Compound & Space group & Functional & Orientationally averaged effective hole mass (harmonic average) [m0] \\
\hline
CaSrAs4O8 & #8 & DFT-LDA & 1.089 \\